CePd2Al (Pnma): theory against experiment

### Band gap
| source | value | notes |
|---|---|---|
| DFT-r2SCAN | 0.00 eV | calculated |
| experiment | 0 eV | YPd2Si type, a metal, no gap |